formula & symmetry & case & functional & remark & result \\
\hline
Ti₆ZnAs₂ & No. 189 & - & HSE & - & bulk modulus 145 GPa \\
RaSnF₆ & No. 148 & pressurized to 12 GPa & SOGGA11-X & - & calculated band gap 10.12 eV \\
Cu₂InGaSe₄ & No. 82 & +2% uniaxial deformation along [110] & GGA-PBEsol & - & energy relative to the unstrained cell 1.985 meV/atom; uniaxial stress, positive in tension 1.409 GPa \\
CdGa₄P₄Se & No. 160 & -0.5% uniaxial deformation along [0001] & HSE & - & calculated band gap 2.16 eV \\
Al₂PAs & No. 26 & pressurized to 4 GPa & r²SCAN & - & volume 20.7 Å³ per atom \\
ScPdCdZn & No. 216 & lattice parameters set to ScPdAuZn values & GGA-PBEsol & - & density of states within about 0.2 eV of the Fermi level 0.551 states/eV per atom; mean Fermi velocity 5.486 10⁵ m/s; Drude plasma energy (mean over directions) 5.322 eV; resistivity times mean free path, ρλ (mean over directions) 10.25 10⁻¹⁶ Ω m² \\
normal spinel magnesium aluminate & - & +1% uniaxial deformation along [110] & HSE & - & calculated smallest direct gap 7.102 eV \\
HfTiMoAu & No. 99 & - & DFT-LDA & - & formation energy -0.39 eV per atom \\
CsKTa₂O₆ & No. 225 & - & BLYP & doubtful: it includes the strain energy of another functional's geometry & energy of mixing from KTaO3 and CsTaO3 in the Pm-3m structure 14.70 meV/atom \\
AcZn₂VN₄ & No. 121 & -1% uniaxial deformation along [001] & HSE & - & calculated smallest direct gap 2.684 eV \\
HfSeTe & P3m1 & - & r²SCAN+D3(BJ)-ATM+SOC & - & calculated band gap 0.00 eV \\
ScIn₂AlN₄ & No. 65 & - & MACE-MPA-0 (machine-learned potential) & without LO-TO splitting & highest zone-center phonon frequency 595 cm⁻¹ \\